Within r2SCAN+rVV10, NbO2I [No. 11] is found to have a frequency of the lowest-lying optical mode of 50 1/cm, a highest zone-centre vibrational frequency including the LO shift of 849 1/cm, a total hyperbolic bandwidth of 435 1/cm and an ω_min of the polar optical modes of 78 1/cm.

Within r2SCAN+rVV10, α-cesium lead chloride is found to have a frequency of the lowest-lying optical mode of 20 1/cm and a highest phonon frequency of 241 1/cm.

zirconium tetrachloride [No. 65] was studied in r2SCAN+rVV10, where its frequency of the lowest-lying optical mode equals 17 1/cm and its highest zone-centre vibrational frequency including the LO shift equals 433 1/cm.

NaPb2SbTe4 [No. 12] was studied in r2SCAN+rVV10, where its frequency of the lowest-lying optical mode equals 25 1/cm and its highest zone-centre vibrational frequency including the LO shift equals 164 1/cm.

Within r2SCAN+rVV10, palladium thiophosphate [No. 164] is found to have a frequency of the lowest-lying optical mode of 80 1/cm and a highest zone-centre vibrational frequency including the LO shift of 749 1/cm.

PbIF [P4/nmm] was studied in r2SCAN+rVV10, where its frequency of the lowest-lying optical mode equals 41 1/cm and its highest phonon frequency equals 334 1/cm.

Within r2SCAN+D4, TeCl [No. 12] is found to have a frequency of the lowest-lying optical mode of 40 1/cm, a highest zone-centre vibrational frequency including the LO shift of 328 1/cm, a total hyperbolic bandwidth of 188 1/cm and an ω_min of the polar optical modes of 53 1/cm.

Within r2SCAN+rVV10, FLiBe [No. 148] is found to have a frequency of the lowest-lying optical mode of 65 1/cm, a highest zone-centre vibrational frequency including the LO shift of 926 1/cm, a total hyperbolic bandwidth of 145 1/cm and an ω_min of the polar optical modes of 113 1/cm.

zirconium nitride iodide [No. 9] was studied in r2SCAN+rVV10, where its frequency of the lowest-lying optical mode equals -19 1/cm and its highest zone-centre vibrational frequency including the LO shift equals 730 1/cm.

Within r2SCAN+rVV10, Ag2PbSnTe3 [Pnma] is found to have a frequency of the lowest-lying optical mode of -33 1/cm and a highest zone-centre vibrational frequency including the LO shift of 175 1/cm.

Within r2SCAN+rVV10, potassium tetraselenotungstate [No. 62] is found to have a frequency of the lowest-lying optical mode of 18 1/cm, a highest zone-centre vibrational frequency including the LO shift of 331 1/cm and a frequency of K vibrating in phase with its periodic images of 97 1/cm.

Within r2SCAN+D4, lithium tetrachloroiodate [No. 85] is found to have a frequency of the lowest-lying optical mode of 33 1/cm, a highest zone-centre vibrational frequency including the LO shift of 399 1/cm, a total hyperbolic bandwidth of 131 1/cm and an ω_min of the polar optical modes of 33 1/cm.